[r2SCAN] CuAl (#12), Cl substituting for Al in an off-center position, the 2d Al site, cell with β = 125° (remark: not checked against measurements): formation energy relative to that of Cl's most stable site (extreme Cu-rich limit, where a native defect costs no energy) = 0.46 eV, formation energy relative to that of Cl's most stable site (extreme Al-rich limit, where a native defect costs no energy) = 1.07 eV, formation energy relative to that of Cl's most stable site (chemical potentials midway between their two extremes) = 0.61 eV
[RPBE//rev-vdW-DF2] the reaction CH2CHC* → CH2CC* + H* on Al-terminated Al3Ti(110) (remark: not checked against measurements): reaction energy (each species adsorbed separately) = 0.59 eV
[LAK + Boltzmann transport with a constant mean free path] Cu9S5 (#166), r2SCAN structure (remark: the same calculation in r2SCAN missed its lab check; so anisotropic that a polycrystal's value can lie far from the mean): apparent carrier density from the size of the mean Hall coefficient at 295 K = 0.497 ×10²² cm⁻³, Hall mobility at 295 K per nm of mean free path = 4.10 cm²/(V s)
[HSE06] α-Ge, Cr_{Ge}, in its lowest form at each charge: change in formation energy at a hydrostatic volume change of -1.5% (charge 0) = 25 meV, change in formation energy at a hydrostatic volume change of +1.5% (charge 0) = -26 meV, change in formation energy at -2% biaxial strain in the (001) plane in the most favourable orientation (charge 0) = 16 meV, change in formation energy at +2% biaxial strain in the (001) plane in the most favourable orientation (charge 0) = -70 meV, change in formation energy at -1% strain under uniaxial stress along [110] in the most favourable orientation (charge 0) = 7 meV, change in formation energy at +1% strain under uniaxial stress along [110] in the most favourable orientation (charge 0) = -14 meV
[r2SCAN ΔSCF] a-InGaZnO4 (cooling rate 3 K/ps), metal atom (of those within 4 Å) whose 1s level changes most at an O vacancy (charge +2) (remark: not checked against measurements; a learned potential made the glass; without the cell's charged background, about 0.2 eV higher per unit of positive charge; some sites include a lasting rearrangement of the glass): core-level In 3d binding-energy shift (relative to its element's mean in the defect-free film, mean over 11 sites where that is In) = 0.31 eV, core-level In 3d binding-energy shift (relative to its element's mean in the defect-free film, lowest of 11 sites where that is In) = -0.02 eV, core-level In 3d binding-energy shift (relative to its element's mean in the defect-free film, highest of 11 sites where that is In) = 0.94 eV, core-level In 3d binding-energy shift (relative to its element's mean in the defect-free film, mean over the 3 sites where it's bonded to 4 O) = 0.51 eV, core-level In 3d binding-energy shift (relative to its element's mean in the defect-free film, mean over the 6 sites where it's bonded to 5 O) = 0.22 eV, core-level Zn 2p binding-energy shift (relative to its element's mean in the defect-free film, mean over 11 sites where that is Zn) = 0.73 eV
[PBE0-D3(BJ)//ωB97X-D3(BJ)] gas-phase dissociation AlMe2(CH2Ph) → AlMe(CH2Ph) + CH3 (remark: not checked against measurements): bond dissociation energy at 0 K = 3.38 eV
[r2SCAN+rVV10//rev-vdW-DF2] AlH(N(CH3)3)* → AlH* + N(CH3)3* on Al/Ni-terminated NiAl(110) (remark: the same calculation in rev-vdW-DF2 missed its lab check): activation barrier from the adsorbed reactant = 0.76 eV
[harmonic transition-state theory on rev-vdW-DF2] the reaction Ti(N(CH3)2)(NH3)(Cp)* → Ti(N(CH3)2)(NH2)(Cp)* + H* on N/Ti-terminated TiN(100) (remark: this method missed its lab check on barriers): log10 of the forward rate constant in s⁻¹ (200 °C) = 10.3, log10 of the forward rate constant in s⁻¹ (300 °C) = 10.6, log10 of the forward rate constant in s⁻¹ (400 °C) = 10.8, log10 of the backward rate constant in s⁻¹ (300 °C, per site at unit coverages) = 3.0
[r2SCAN+rVV10] Si2Cl6 adsorbed on chlorinated monoclinic HfO2(-111), with 2.3 terminal Cl and 6.9 bridging Cl per nm², coverage 0.76 per nm², intact: deformation energy of the surface = 0.00 eV, deformation energy of the adsorbate = 0.08 eV, interaction energy of the deformed adsorbate and surface = -0.54 eV, nonlocal dispersion term of the adsorption energy = -0.41 eV
[HSE06 ΔSCF on r2SCAN+rVV10 geometries] clean (10-10) surface of AlN, surface Al atom (bonded to 3 N, and to N of the adsorbate; level with the adsorbate-free surface's top heavy atom) beside intact adsorbed HNMe2, coverage 1.08 per nm² (remark: its lab check passed, but had no case like this; its calibration, in a metal, may not carry over): core-level Al 2p3/2 binding energy (from the vacuum level of the adsorbate-free surface, calibrated to one measured line) = 77.67 eV
[PBEsol + Boltzmann transport with a constant mean free path] La3Pd5Si (#74), r2SCAN structure, axes a < c < b (remark: the same calculation in r2SCAN missed its lab check): apparent carrier density from the size of the mean Hall coefficient at 295 K = 2.51 ×10²² cm⁻³, Hall mobility at 295 K per nm of mean free path = 0.905 cm²/(V s)
[RPBE//rev-vdW-DF2] SiFI3* → SiI3* + F* on the Si-terminated tetragonal MoSi2(112) surface (remark: not checked against measurements; an adsorbate has partly split): reaction energy (each species adsorbed separately) = -0.49 eV